With r2SCAN+rVV10, we obtain for CrS6F2 (C2/m) a calculated layer band gap of 0.90 eV and a calculated layer least direct gap of 0.91 eV.
Calculations on PdPtSe4 (C2/m) with HSE06 yield a calculated layer band gap of 1.16 eV.